Simulation summary

r2SCAN+rVV10 run on In3PAsSb (space group Imm2) finished: formation energy per atom = -0.27 eV/atom